Relaxed structures from a DFT study of an adlayer of acac on Al/Cu-terminated θ-CuAl2(101)

They can include metastable forms and reference structures, such as a clean host or a free molecule. Learned potentials proposed many of the starting structures, and made any amorphous part.

A slab (Al64C5Cu32H7O2), relaxed in rev-vdW-DF2 with the first 40 atoms held:
110
Lattice="14.366 0 0 -5.9777 13.0633 0 0 0 27.5" pbc="T T F"
Al 4.841 0.175 6
Al 9.481 1.808 6
Al -0.245 3.441 6
Al 4.395 5.074 6
Al 9.035 6.707 6
Al -0.691 8.339 6
Al 3.949 9.972 6
Al 8.589 11.605 6
Cu 0.677 1.055 6.348
Cu 5.317 2.688 6.348
Cu 9.958 4.321 6.348
Cu 0.232 5.954 6.348
Cu 4.872 7.587 6.348
Cu 9.512 9.22 6.348
Cu -0.214 10.852 6.348
Cu 4.426 12.485 6.348
Al 12.49 0.901 6.696
Al 2.764 2.534 6.696
Al 7.404 4.167 6.696
Al -2.322 5.8 6.696
Al 2.318 7.433 6.696
Al 6.958 9.066 6.696
Al -2.768 10.699 6.696
Al 1.872 12.332 6.696
Al 7.045 1.556 7.896
Al 11.685 3.189 7.896
Al 1.959 4.822 7.896
Al 6.599 6.455 7.896
Al -3.127 8.088 7.896
Al 1.513 9.721 7.896
Al 6.153 11.353 7.896
Al -3.573 12.986 7.896
Cu 4.492 1.402 8.244
Cu 9.132 3.035 8.244
Cu -0.594 4.668 8.244
Cu 4.046 6.301 8.244
Cu 8.686 7.934 8.244
Cu -1.04 9.567 8.244
Cu 3.6 11.2 8.244
Cu 8.24 12.833 8.244
Al 10.044 0.642 8.584
Al 0.321 2.27 8.61
Al 4.952 3.915 8.579
Al 9.591 5.546 8.585
Al -0.136 7.174 8.593
Al 4.503 8.808 8.584
Al 9.132 10.446 8.583
Al -0.61 12.089 8.601
Al 7.386 4.126 9.749
Al -2.789 10.634 9.727
Al 12.469 0.848 9.762
Al 2.752 2.493 9.776
Al -2.34 5.742 9.762
Al 2.304 7.385 9.766
Al 6.933 9.009 9.763
Al 1.848 12.282 9.752
Cu 8.289 1.726 10.141
Cu -1.443 3.356 10.144
Cu 3.192 5.001 10.135
Cu 7.829 6.623 10.148
Cu 2.741 9.896 10.149
Cu 7.375 11.522 10.14
Cu -1.896 8.252 10.151
Cu 3.628 0.151 10.265
Al 5.742 1.554 10.494
Al 10.377 3.15 10.508
Al 0.65 4.784 10.499
Al 5.275 6.438 10.508
Al 9.927 8.017 10.499
Al 0.191 9.667 10.517
Al 4.829 11.328 10.514
Al -4.893 12.974 10.503
Al 4.882 3.876 11.643
Al 9.059 10.337 11.592
Al -0.619 12.004 11.605
Al 9.987 0.586 11.653
Al 0.292 2.215 11.654
Al 9.518 5.458 11.656
Al -0.203 7.099 11.654
Al 4.432 8.751 11.655
Cu 7.463 0.348 12.025
Cu 12.101 1.976 12.038
Cu 2.361 3.612 12.015
Cu 6.987 5.253 12.037
Cu -2.734 6.845 12.037
Cu 1.907 8.503 12.036
Cu 6.54 10.145 12.036
Cu -3.185 11.672 11.956
Al 7.447 2.87 12.319
Al 12.077 4.472 12.345
Al 1.878 11.016 12.345
Al 6.543 12.652 12.345
Al 2.334 6.107 12.353
Al 6.964 7.755 12.355
Al -2.789 9.319 12.359
Al 3.153 1.36 12.582
O 2.105 0.289 13.698
O 4.513 1.429 13.839
H -4.79 11.162 14.913
C -3.632 12.939 14.912
C 4.563 0.935 15.035
H 6.668 0.76 15.22
H -5.67 12.601 15.438
C -4.699 12.086 15.511
C 3.525 0.178 15.596
C 5.827 1.204 15.782
H 6.013 2.288 15.814
H -4.489 11.824 16.554
H -2.328 12.859 16.607
H 5.808 0.797 16.8

A slab (Al64C5Cu32H7O2), relaxed in rev-vdW-DF2 with the first 40 atoms held:
110
Lattice="14.366 0 0 -5.9777 13.0633 0 0 0 27.5" pbc="T T F"
Al 4.841 0.175 6
Al 9.481 1.808 6
Al -0.245 3.441 6
Al 4.395 5.074 6
Al 9.035 6.707 6
Al -0.691 8.339 6
Al 3.949 9.972 6
Al 8.589 11.605 6
Cu 0.677 1.055 6.348
Cu 5.317 2.688 6.348
Cu 9.958 4.321 6.348
Cu 0.232 5.954 6.348
Cu 4.872 7.587 6.348
Cu 9.512 9.22 6.348
Cu -0.214 10.852 6.348
Cu 4.426 12.485 6.348
Al 12.49 0.901 6.696
Al 2.764 2.534 6.696
Al 7.404 4.167 6.696
Al -2.322 5.8 6.696
Al 2.318 7.433 6.696
Al 6.958 9.066 6.696
Al -2.768 10.699 6.696
Al 1.872 12.332 6.696
Al 7.045 1.556 7.896
Al 11.685 3.189 7.896
Al 1.959 4.822 7.896
Al 6.599 6.455 7.896
Al -3.127 8.088 7.896
Al 1.513 9.721 7.896
Al 6.153 11.353 7.896
Al -3.573 12.986 7.896
Cu 4.492 1.402 8.244
Cu 9.132 3.035 8.244
Cu -0.594 4.668 8.244
Cu 4.046 6.301 8.244
Cu 8.686 7.934 8.244
Cu -1.04 9.567 8.244
Cu 3.6 11.2 8.244
Cu 8.24 12.833 8.244
Al 10.03 0.639 8.597
Al 0.313 2.279 8.58
Al 4.972 3.9 8.621
Al 9.578 5.559 8.564
Al -0.136 7.177 8.588
Al 4.501 8.801 8.601
Al 9.157 10.456 8.582
Al -0.594 12.073 8.589
Al -2.343 5.761 9.748
Al 6.943 9.076 9.705
Al 12.478 0.857 9.763
Al 2.74 2.478 9.765
Al 7.419 4.096 9.784
Al 2.291 7.378 9.767
Al -2.788 10.65 9.774
Al 1.844 12.271 9.769
Cu -1.449 3.361 10.14
Cu 3.181 4.995 10.147
Cu -1.896 8.267 10.145
Cu 2.745 9.889 10.148
Cu 7.389 11.541 10.148
Cu 3.625 0.091 10.152
Cu 8.277 1.721 10.174
Cu 7.82 6.687 10.187
Al 5.72 1.476 10.486
Al 10.377 3.118 10.515
Al 0.629 4.797 10.508
Al 5.256 6.459 10.509
Al 9.915 8.11 10.513
Al 0.191 9.685 10.51
Al 4.834 11.339 10.502
Al -4.897 12.959 10.509
Al 9.622 5.502 11.454
Al 4.864 3.812 11.586
Al 9.953 0.574 11.683
Al 0.228 2.215 11.656
Al -0.206 7.119 11.653
Al 4.434 8.781 11.688
Al 9.05 10.391 11.686
Al -0.665 11.995 11.654
Cu 6.971 5.2 11.913
Cu 7.419 0.323 12.036
Cu 12.073 1.987 12.044
Cu 2.332 3.612 12.033
Cu -2.721 6.898 12.039
Cu 1.904 8.509 12.039
Cu 6.531 10.186 12.031
Cu -3.196 11.785 12.048
Al 12.095 4.503 12.328
Al 6.975 7.844 12.306
Al 1.873 11.008 12.349
Al 2.751 1.222 12.357
Al 7.288 2.765 12.426
Al 2.309 6.112 12.354
Al -2.763 9.398 12.354
Al 6.519 12.666 12.357
O 7.262 6.663 13.727
O 7.604 3.761 13.955
H 10.149 2.763 14.396
H 9.193 8.469 14.448
C 8.154 6.623 14.693
C 8.55 4.113 14.774
C 9.486 3.046 15.239
C 8.734 5.446 15.179
C 8.605 7.946 15.227
H 8.927 2.142 15.523
H 7.737 8.584 15.451
H 9.502 5.598 15.938
H 10.12 3.376 16.071
H 9.232 7.841 16.12

A slab (Al64C5Cu32H7O2), relaxed in rev-vdW-DF2 with the first 40 atoms held:
110
Lattice="14.366 0 0 -5.9777 13.0633 0 0 0 27.5" pbc="T T F"
Al 4.841 0.175 6
Al 9.481 1.808 6
Al -0.245 3.441 6
Al 4.395 5.074 6
Al 9.035 6.707 6
Al -0.691 8.339 6
Al 3.949 9.972 6
Al 8.589 11.605 6
Cu 0.677 1.055 6.348
Cu 5.317 2.688 6.348
Cu 9.958 4.321 6.348
Cu 0.232 5.954 6.348
Cu 4.872 7.587 6.348
Cu 9.512 9.22 6.348
Cu -0.214 10.852 6.348
Cu 4.426 12.485 6.348
Al 12.49 0.901 6.696
Al 2.764 2.534 6.696
Al 7.404 4.167 6.696
Al -2.322 5.8 6.696
Al 2.318 7.433 6.696
Al 6.958 9.066 6.696
Al -2.768 10.699 6.696
Al 1.872 12.332 6.696
Al 7.045 1.556 7.896
Al 11.685 3.189 7.896
Al 1.959 4.822 7.896
Al 6.599 6.455 7.896
Al -3.127 8.088 7.896
Al 1.513 9.721 7.896
Al 6.153 11.353 7.896
Al -3.573 12.986 7.896
Cu 4.492 1.402 8.244
Cu 9.132 3.035 8.244
Cu -0.594 4.668 8.244
Cu 4.046 6.301 8.244
Cu 8.686 7.934 8.244
Cu -1.04 9.567 8.244
Cu 3.6 11.2 8.244
Cu 8.24 12.833 8.244
Al 10.044 0.642 8.584
Al 0.321 2.269 8.609
Al 4.952 3.915 8.579
Al 9.591 5.546 8.585
Al -0.136 7.173 8.593
Al 4.503 8.808 8.584
Al 9.131 10.446 8.582
Al -0.61 12.089 8.6
Al 7.386 4.125 9.749
Al -2.79 10.634 9.725
Al 12.469 0.848 9.762
Al 2.751 2.492 9.776
Al -2.34 5.742 9.761
Al 2.304 7.384 9.766
Al 6.932 9.009 9.763
Al 1.849 12.281 9.751
Cu 8.289 1.726 10.14
Cu -1.443 3.356 10.144
Cu 3.192 4.999 10.136
Cu 7.829 6.622 10.148
Cu 2.742 9.895 10.149
Cu 7.376 11.522 10.14
Cu -1.895 8.251 10.151
Cu 3.629 0.152 10.264
Al 5.742 1.553 10.494
Al 10.376 3.15 10.508
Al 0.651 4.782 10.499
Al 5.275 6.437 10.509
Al 9.928 8.016 10.499
Al 0.191 9.665 10.517
Al 4.829 11.328 10.513
Al -4.893 12.976 10.503
Al 4.882 3.875 11.645
Al 9.06 10.336 11.589
Al -0.618 12.002 11.6
Al 9.988 0.586 11.652
Al 0.292 2.215 11.654
Al 9.519 5.458 11.656
Al -0.203 7.097 11.653
Al 4.433 8.75 11.655
Cu 7.464 0.347 12.024
Cu 12.1 1.976 12.037
Cu 2.363 3.608 12.017
Cu 6.987 5.253 12.037
Cu -2.734 6.845 12.037
Cu 1.907 8.501 12.036
Cu 6.541 10.145 12.036
Cu -3.184 11.672 11.95
Al 7.448 2.87 12.319
Al 12.077 4.471 12.344
Al 1.878 11.014 12.345
Al 6.543 12.652 12.345
Al 2.334 6.106 12.353
Al 6.965 7.755 12.355
Al -2.789 9.32 12.357
Al 3.159 1.361 12.589
O 2.105 0.286 13.699
O 4.521 1.409 13.844
H -4.778 11.121 14.864
C -3.617 12.895 14.895
C 4.589 0.868 15.018
H 6.695 0.671 15.155
H -5.652 12.549 15.426
C -4.682 12.032 15.482
C 3.555 0.097 15.568
C 5.869 1.096 15.753
H 6.064 2.176 15.829
H -4.466 11.745 16.517
H -2.283 12.739 16.562
H 5.866 0.645 16.751

A slab (Al64C5Cu32H7O2), relaxed in rev-vdW-DF2 with the first 40 atoms held:
110
Lattice="14.366 0 0 -5.9777 13.0633 0 0 0 27.5" pbc="T T F"
Al 4.841 0.175 6
Al 9.481 1.808 6
Al -0.245 3.441 6
Al 4.395 5.074 6
Al 9.035 6.707 6
Al -0.691 8.339 6
Al 3.949 9.972 6
Al 8.589 11.605 6
Cu 0.677 1.055 6.348
Cu 5.317 2.688 6.348
Cu 9.958 4.321 6.348
Cu 0.232 5.954 6.348
Cu 4.872 7.587 6.348
Cu 9.512 9.22 6.348
Cu -0.214 10.852 6.348
Cu 4.426 12.485 6.348
Al 12.49 0.901 6.696
Al 2.764 2.534 6.696
Al 7.404 4.167 6.696
Al -2.322 5.8 6.696
Al 2.318 7.433 6.696
Al 6.958 9.066 6.696
Al -2.768 10.699 6.696
Al 1.872 12.332 6.696
Al 7.045 1.556 7.896
Al 11.685 3.189 7.896
Al 1.959 4.822 7.896
Al 6.599 6.455 7.896
Al -3.127 8.088 7.896
Al 1.513 9.721 7.896
Al 6.153 11.353 7.896
Al -3.573 12.986 7.896
Cu 4.492 1.402 8.244
Cu 9.132 3.035 8.244
Cu -0.594 4.668 8.244
Cu 4.046 6.301 8.244
Cu 8.686 7.934 8.244
Cu -1.04 9.567 8.244
Cu 3.6 11.2 8.244
Cu 8.24 12.833 8.244
Al 10.048 0.654 8.582
Al 0.302 2.273 8.589
Al 4.946 3.91 8.586
Al 9.571 5.542 8.576
Al -0.178 7.187 8.585
Al 4.488 8.819 8.593
Al 9.147 10.43 8.61
Al -0.575 12.076 8.593
Al -2.35 5.725 9.72
Al 2.29 7.357 9.697
Al -2.774 10.678 9.739
Al 1.862 12.332 9.709
Al 12.474 0.846 9.768
Al 2.744 2.488 9.757
Al 7.385 4.119 9.764
Al 6.929 9.015 9.763
Cu 3.629 0.116 10.127
Cu 8.281 1.74 10.139
Cu -1.457 3.348 10.148
Cu 3.186 4.987 10.147
Cu 7.819 6.627 10.149
Cu 7.382 11.523 10.147
Cu -1.914 8.299 10.226
Cu 2.736 9.936 10.216
Al 5.726 1.56 10.486
Al 10.363 3.133 10.507
Al 0.639 4.745 10.501
Al 5.27 6.413 10.51
Al 9.887 8.062 10.529
Al 0.187 9.717 10.497
Al 4.832 11.343 10.514
Al -4.897 12.967 10.492
Al 9.488 5.444 11.642
Al -0.207 7.069 11.583
Al 4.46 8.745 11.614
Al -0.655 12.069 11.608
Al 9.93 0.569 11.696
Al 0.226 2.201 11.666
Al 4.868 3.849 11.665
Al 9.067 10.412 11.677
Cu -2.762 6.793 11.945
Cu 1.922 8.407 11.912
Cu 7.416 0.386 12.004
Cu 12.061 1.959 12.041
Cu 2.344 3.586 12.036
Cu 6.972 5.245 12.039
Cu 6.546 10.146 12.039
Cu -3.191 11.802 11.99
Al 2.778 1.21 12.348
Al 6.953 7.75 12.349
Al 7.413 2.863 12.359
Al 12.021 4.441 12.359
Al 2.285 6.061 12.352
Al -2.836 9.424 12.377
Al 1.891 11.1 12.352
Al 6.509 12.641 12.353
H -0.42 10.008 13.305
O -2.503 8.976 14.136
O 1.88 10.457 14.081
C -0.296 9.674 14.341
C -1.443 9.085 14.883
C 0.982 9.912 14.853
C 1.461 9.551 16.224
C -1.578 8.539 16.271
H 1.583 8.457 16.3
H -2.557 8.059 16.377
H 2.434 10.02 16.404
H -0.788 7.806 16.486
H -1.494 9.345 17.017
H 0.751 9.86 17.002

A slab (Al64C5Cu32H7O2), relaxed in rev-vdW-DF2 with the first 40 atoms held:
110
Lattice="14.366 0 0 -5.9777 13.0633 0 0 0 27.5" pbc="T T F"
Al 4.841 0.175 6
Al 9.481 1.808 6
Al -0.245 3.441 6
Al 4.395 5.074 6
Al 9.035 6.707 6
Al -0.691 8.339 6
Al 3.949 9.972 6
Al 8.589 11.605 6
Cu 0.677 1.055 6.348
Cu 5.317 2.688 6.348
Cu 9.958 4.321 6.348
Cu 0.232 5.954 6.348
Cu 4.872 7.587 6.348
Cu 9.512 9.22 6.348
Cu -0.214 10.852 6.348
Cu 4.426 12.485 6.348
Al 12.49 0.901 6.696
Al 2.764 2.534 6.696
Al 7.404 4.167 6.696
Al -2.322 5.8 6.696
Al 2.318 7.433 6.696
Al 6.958 9.066 6.696
Al -2.768 10.699 6.696
Al 1.872 12.332 6.696
Al 7.045 1.556 7.896
Al 11.685 3.189 7.896
Al 1.959 4.822 7.896
Al 6.599 6.455 7.896
Al -3.127 8.088 7.896
Al 1.513 9.721 7.896
Al 6.153 11.353 7.896
Al -3.573 12.986 7.896
Cu 4.492 1.402 8.244
Cu 9.132 3.035 8.244
Cu -0.594 4.668 8.244
Cu 4.046 6.301 8.244
Cu 8.686 7.934 8.244
Cu -1.04 9.567 8.244
Cu 3.6 11.2 8.244
Cu 8.24 12.833 8.244
Al 10.037 0.643 8.593
Al 0.329 2.291 8.579
Al 4.944 3.911 8.588
Al 9.59 5.543 8.588
Al -0.141 7.181 8.581
Al 4.481 8.816 8.58
Al 9.133 10.452 8.599
Al -0.598 12.063 8.597
Al 12.483 0.896 9.71
Al 2.294 7.381 9.74
Al 6.936 8.987 9.703
Al 1.83 12.294 9.733
Al 2.748 2.481 9.772
Al 7.385 4.113 9.76
Al -2.335 5.752 9.768
Al -2.791 10.651 9.763
Cu 8.269 1.735 10.131
Cu -1.443 3.368 10.144
Cu 7.833 6.617 10.149
Cu -1.896 8.262 10.141
Cu 3.643 0.091 10.156
Cu 3.184 4.99 10.152
Cu 2.748 9.921 10.194
Cu 7.382 11.57 10.225
Al 5.727 1.506 10.515
Al 10.363 3.186 10.492
Al 0.63 4.789 10.524
Al 5.293 6.367 10.498
Al 9.92 8.05 10.515
Al 0.197 9.728 10.538
Al 4.841 11.343 10.476
Al -4.882 12.977 10.517
Al 9.951 0.626 11.626
Al -0.207 7.128 11.647
Al 4.446 8.69 11.582
Al 9.12 10.381 11.62
Al 0.215 2.207 11.694
Al 4.874 3.823 11.656
Al 9.521 5.486 11.663
Al -0.582 12.001 11.698
Cu 6.575 10.034 11.918
Cu 7.443 0.34 12.017
Cu 12.059 2 12.006
Cu 2.338 3.614 12.043
Cu 6.995 5.21 12.038
Cu -2.73 6.881 12.036
Cu 1.902 8.51 11.991
Cu -3.149 11.783 12.047
Al 7.419 2.828 12.349
Al 2.318 6.125 12.346
Al -2.723 9.391 12.341
Al 2.775 1.225 12.351
Al 12.052 4.488 12.358
Al 6.936 7.687 12.358
Al 2.368 11.168 12.413
Al 6.482 12.709 12.364
O 3.467 11.083 13.859
O 6.113 11.975 13.953
H 2.382 8.916 14.981
C 3.752 10.54 14.995
C 6.136 11.335 15.075
H 8.183 10.776 15.16
C 5.019 10.666 15.59
C 2.673 9.742 15.656
H 1.777 10.37 15.788
C 7.45 11.308 15.791
H 7.826 12.335 15.918
H 5.153 10.169 16.549
H 2.981 9.331 16.624
H 7.389 10.812 16.766

A slab (Al64C10Cu32H14O4), relaxed in rev-vdW-DF2 with the first 40 atoms held:
124
Lattice="14.366 0 0 -5.9777 13.0633 0 0 0 27.5" pbc="T T F"
Al 4.841 0.175 6
Al 9.481 1.808 6
Al -0.245 3.441 6
Al 4.395 5.074 6
Al 9.035 6.707 6
Al -0.691 8.339 6
Al 3.949 9.972 6
Al 8.589 11.605 6
Cu 0.677 1.055 6.348
Cu 5.317 2.688 6.348
Cu 9.958 4.321 6.348
Cu 0.232 5.954 6.348
Cu 4.872 7.587 6.348
Cu 9.512 9.22 6.348
Cu -0.214 10.852 6.348
Cu 4.426 12.485 6.348
Al 12.49 0.901 6.696
Al 2.764 2.534 6.696
Al 7.404 4.167 6.696
Al -2.322 5.8 6.696
Al 2.318 7.433 6.696
Al 6.958 9.066 6.696
Al -2.768 10.699 6.696
Al 1.872 12.332 6.696
Al 7.045 1.556 7.896
Al 11.685 3.189 7.896
Al 1.959 4.822 7.896
Al 6.599 6.455 7.896
Al -3.127 8.088 7.896
Al 1.513 9.721 7.896
Al 6.153 11.353 7.896
Al -3.573 12.986 7.896
Cu 4.492 1.402 8.244
Cu 9.132 3.035 8.244
Cu -0.594 4.668 8.244
Cu 4.046 6.301 8.244
Cu 8.686 7.934 8.244
Cu -1.04 9.567 8.244
Cu 3.6 11.2 8.244
Cu 8.24 12.833 8.244
Al 10.023 0.653 8.581
Al 0.282 2.289 8.608
Al 4.957 3.908 8.579
Al 9.571 5.537 8.6
Al -0.156 7.199 8.589
Al 4.512 8.81 8.581
Al 9.15 10.434 8.613
Al -0.581 12.08 8.575
Al 12.47 0.831 9.726
Al -2.346 5.759 9.685
Al 2.301 7.389 9.74
Al 2.747 2.484 9.757
Al 7.378 4.106 9.767
Al 6.939 9.007 9.764
Al -2.776 10.661 9.778
Al 1.851 12.283 9.755
Cu 3.635 0.1 10.137
Cu 8.268 1.721 10.143
Cu 3.202 4.992 10.141
Cu 7.823 6.619 10.138
Cu 2.753 9.887 10.142
Cu 7.386 11.516 10.149
Cu -1.905 8.324 10.248
Cu -1.458 3.415 10.266
Al 5.721 1.539 10.514
Al 10.377 3.141 10.496
Al 0.666 4.789 10.494
Al 5.285 6.423 10.512
Al 9.922 8.073 10.499
Al 0.205 9.729 10.499
Al 4.849 11.283 10.504
Al -4.882 12.924 10.504
Al 9.954 0.531 11.605
Al 0.278 2.191 11.613
Al 9.548 5.437 11.593
Al -0.175 7.114 11.585
Al 4.899 3.854 11.659
Al 4.449 8.731 11.661
Al 9.118 10.372 11.664
Al -0.657 12.044 11.658
Cu -2.729 6.758 11.912
Cu 7.431 0.354 12.043
Cu 12.086 1.863 11.959
Cu 2.383 3.602 12.031
Cu 7.007 5.244 12.043
Cu 1.925 8.514 12.025
Cu 6.564 10.114 12.044
Cu -3.172 11.768 12.026
Al 2.362 6.129 12.317
Al 7.009 7.74 12.343
Al 1.906 11.033 12.329
Al 2.785 1.203 12.355
Al 7.437 2.857 12.354
Al 6.517 12.583 12.359
Al -1.913 4.573 12.573
Al -2.392 9.516 12.591
O 11.382 3.581 13.746
O -3.449 8.453 13.714
O -0.566 4.712 13.846
O -1.02 9.544 13.845
H 9.972 6.186 14.721
C -3.146 7.898 14.852
H 10.523 1.402 15.038
C 11.621 3.213 14.972
H 1.199 8.707 15.041
C -0.909 8.915 14.969
C -0.534 4.292 15.068
H 1.571 4.144 15.297
C 10.162 7.015 15.427
H 9.579 2.831 15.464
H 9.217 7.573 15.509
C -1.916 8.089 15.489
C 10.566 2.358 15.59
C -1.575 3.561 15.657
C 0.39 9.104 15.682
C 0.718 4.616 15.818
H 0.898 5.702 15.781
H 0.594 10.178 15.803
H 10.445 6.607 16.405
H -1.742 7.591 16.442
H 10.757 2.155 16.65
H -1.457 3.223 16.685
H 0.41 8.606 16.659
H 0.686 4.275 16.859

A slab (Al64C10Cu32H14O4), relaxed in rev-vdW-DF2 with the first 40 atoms held:
124
Lattice="14.366 0 0 -5.9777 13.0633 0 0 0 27.5" pbc="T T F"
Al 4.841 0.175 6
Al 9.481 1.808 6
Al -0.245 3.441 6
Al 4.395 5.074 6
Al 9.035 6.707 6
Al -0.691 8.339 6
Al 3.949 9.972 6
Al 8.589 11.605 6
Cu 0.677 1.055 6.348
Cu 5.317 2.688 6.348
Cu 9.958 4.321 6.348
Cu 0.232 5.954 6.348
Cu 4.872 7.587 6.348
Cu 9.512 9.22 6.348
Cu -0.214 10.852 6.348
Cu 4.426 12.485 6.348
Al 12.49 0.901 6.696
Al 2.764 2.534 6.696
Al 7.404 4.167 6.696
Al -2.322 5.8 6.696
Al 2.318 7.433 6.696
Al 6.958 9.066 6.696
Al -2.768 10.699 6.696
Al 1.872 12.332 6.696
Al 7.045 1.556 7.896
Al 11.685 3.189 7.896
Al 1.959 4.822 7.896
Al 6.599 6.455 7.896
Al -3.127 8.088 7.896
Al 1.513 9.721 7.896
Al 6.153 11.353 7.896
Al -3.573 12.986 7.896
Cu 4.492 1.402 8.244
Cu 9.132 3.035 8.244
Cu -0.594 4.668 8.244
Cu 4.046 6.301 8.244
Cu 8.686 7.934 8.244
Cu -1.04 9.567 8.244
Cu 3.6 11.2 8.244
Cu 8.24 12.833 8.244
Al 10.021 0.652 8.58
Al 0.282 2.289 8.608
Al 4.956 3.908 8.579
Al 9.57 5.536 8.599
Al -0.156 7.199 8.589
Al 4.511 8.809 8.582
Al 9.149 10.434 8.612
Al -0.582 12.08 8.575
Al 12.469 0.829 9.723
Al -2.346 5.758 9.68
Al 2.301 7.388 9.741
Al 2.747 2.482 9.758
Al 7.377 4.106 9.766
Al 6.938 9.007 9.763
Al -2.776 10.659 9.778
Al 1.85 12.281 9.756
Cu 3.635 0.098 10.139
Cu 8.267 1.72 10.143
Cu 3.201 4.991 10.142
Cu 7.821 6.62 10.138
Cu 2.752 9.886 10.142
Cu 7.385 11.515 10.148
Cu -1.906 8.323 10.249
Cu -1.459 3.414 10.265
Al 5.719 1.537 10.514
Al 10.376 3.139 10.494
Al 0.665 4.785 10.495
Al 5.284 6.422 10.512
Al 9.922 8.073 10.499
Al 0.203 9.726 10.501
Al 4.848 11.281 10.504
Al -4.882 12.922 10.505
Al 9.953 0.53 11.604
Al 0.276 2.189 11.613
Al 9.545 5.436 11.588
Al -0.177 7.109 11.585
Al 4.897 3.853 11.659
Al 4.448 8.73 11.661
Al 9.115 10.371 11.663
Al -0.66 12.04 11.662
Cu -2.729 6.753 11.907
Cu 7.43 0.353 12.043
Cu 12.086 1.86 11.954
Cu 2.382 3.599 12.032
Cu 7.006 5.244 12.042
Cu 1.924 8.511 12.025
Cu 6.563 10.114 12.044
Cu -3.172 11.763 12.028
Al 2.356 6.125 12.319
Al 7.005 7.74 12.343
Al 1.902 11.03 12.33
Al 2.783 1.2 12.355
Al 7.433 2.856 12.354
Al 6.516 12.582 12.359
Al -1.938 4.563 12.577
Al -2.405 9.508 12.601
O 11.334 3.588 13.744
O -3.478 8.456 13.721
O -0.593 4.674 13.854
O -1.031 9.508 13.853
H 9.913 6.181 14.688
C -3.172 7.868 14.841
H 10.439 1.412 15.022
C 11.564 3.207 14.967
H 1.185 8.596 15.006
C -0.919 8.847 14.96
C -0.57 4.241 15.072
H 1.532 4.053 15.29
H 9.514 2.855 15.447
C 10.127 6.991 15.41
H 9.193 7.564 15.516
C -1.931 8.022 15.468
C 10.492 2.367 15.577
C 12.74 3.527 15.655
C 0.391 8.996 15.663
C 0.691 4.528 15.823
H 0.889 5.612 15.807
H 0.617 10.063 15.804
H 10.415 6.555 16.374
H -1.754 7.496 16.405
H 10.674 2.157 16.637
H 0.41 8.477 16.629
H 12.851 3.18 16.681
H 0.656 4.168 16.858

A slab (Al64C10Cu32H14O4), relaxed in rev-vdW-DF2 with the first 40 atoms held:
124
Lattice="14.366 0 0 -5.9777 13.0633 0 0 0 27.5" pbc="T T F"
Al 4.841 0.175 6
Al 9.481 1.808 6
Al -0.245 3.441 6
Al 4.395 5.074 6
Al 9.035 6.707 6
Al -0.691 8.339 6
Al 3.949 9.972 6
Al 8.589 11.605 6
Cu 0.677 1.055 6.348
Cu 5.317 2.688 6.348
Cu 9.958 4.321 6.348
Cu 0.232 5.954 6.348
Cu 4.872 7.587 6.348
Cu 9.512 9.22 6.348
Cu -0.214 10.852 6.348
Cu 4.426 12.485 6.348
Al 12.49 0.901 6.696
Al 2.764 2.534 6.696
Al 7.404 4.167 6.696
Al -2.322 5.8 6.696
Al 2.318 7.433 6.696
Al 6.958 9.066 6.696
Al -2.768 10.699 6.696
Al 1.872 12.332 6.696
Al 7.045 1.556 7.896
Al 11.685 3.189 7.896
Al 1.959 4.822 7.896
Al 6.599 6.455 7.896
Al -3.127 8.088 7.896
Al 1.513 9.721 7.896
Al 6.153 11.353 7.896
Al -3.573 12.986 7.896
Cu 4.492 1.402 8.244
Cu 9.132 3.035 8.244
Cu -0.594 4.668 8.244
Cu 4.046 6.301 8.244
Cu 8.686 7.934 8.244
Cu -1.04 9.567 8.244
Cu 3.6 11.2 8.244
Cu 8.24 12.833 8.244
Al 10.017 0.646 8.587
Al 0.28 2.291 8.598
Al 4.938 3.913 8.577
Al 9.57 5.551 8.618
Al -0.126 7.182 8.573
Al 4.509 8.805 8.605
Al 9.143 10.448 8.582
Al -0.584 12.077 8.582
Al 12.473 0.831 9.72
Al 7.38 4.095 9.716
Al 2.734 2.478 9.756
Al -2.335 5.763 9.756
Al 2.298 7.387 9.754
Al 6.943 9.018 9.769
Al -2.781 10.66 9.754
Al 1.847 12.267 9.766
Cu 3.629 0.095 10.15
Cu 8.265 1.715 10.147
Cu 3.19 4.991 10.136
Cu -1.883 8.267 10.126
Cu 2.745 9.885 10.145
Cu 7.384 11.521 10.141
Cu -1.468 3.42 10.269
Cu 7.826 6.682 10.258
Al 5.727 1.491 10.505
Al 10.359 3.15 10.517
Al 0.648 4.824 10.503
Al 5.287 6.441 10.509
Al 9.944 8.086 10.485
Al 0.198 9.694 10.511
Al 4.851 11.278 10.493
Al -4.901 12.947 10.518
Al 9.949 0.528 11.613
Al 0.264 2.213 11.618
Al 4.882 3.816 11.597
Al 9.596 5.481 11.593
Al -0.196 7.142 11.656
Al 4.469 8.73 11.66
Al 9.073 10.394 11.658
Al -0.66 11.996 11.663
Cu 12.084 1.857 11.946
Cu 7.014 5.14 11.939
Cu 7.429 0.317 12.044
Cu 2.367 3.617 12.031
Cu -2.707 6.882 11.998
Cu 1.916 8.516 12.044
Cu 6.559 10.099 12.019
Cu -3.185 11.778 12.042
Al 2.374 6.136 12.325
Al -2.714 9.393 12.323
Al 2.767 1.222 12.354
Al 7.391 2.791 12.358
Al 1.901 11.007 12.354
Al 6.497 12.568 12.373
Al -2.015 4.603 12.581
Al 7.342 7.858 12.611
O 11.219 3.686 13.757
O -0.647 4.621 13.838
O 6.243 6.876 13.766
O 8.723 7.858 13.853
H 5.248 4.651 14.875
C 6.527 6.342 14.917
H 10.176 1.579 15.028
C 11.443 3.279 14.969
C -0.625 4.159 15.045
H 10.912 6.926 14.998
C 8.818 7.239 14.985
H 1.465 3.836 15.204
H 9.385 3.087 15.494
C 5.431 5.528 15.522
H 4.498 6.112 15.53
C 7.774 6.483 15.536
C 10.321 2.517 15.594
C 12.652 3.503 15.638
C 10.142 7.355 15.666
C 0.667 4.345 15.773
H 0.929 5.415 15.785
H 10.404 8.417 15.791
H 5.674 5.186 16.535
H 7.934 5.997 16.497
H 10.51 2.277 16.647
H 10.163 6.845 16.637
H 12.76 3.13 16.655
H 0.633 3.956 16.797
